Computed values

Within HSE03, Ni3Al (Cmmm) (remark: doubtful) is found to have a mean Fermi speed of 3.552 10⁵ m/s.